First-principles data

formula & symmetry & functional & result \\
\hline
MgPdZn₂ & P4/mmm, No. 123 & r²SCAN & resistivity–mean free path product in the basal plane 7.715 10⁻¹⁶ Ω m²; ρλ figure of merit for c-axis transport 10.13 10⁻¹⁶ Ω m² \\
TiTaC & P2₁/m, No. 11 & optB88-vdW & density of states within about 0.2 eV of the Fermi energy 0.801 states/eV per atom \\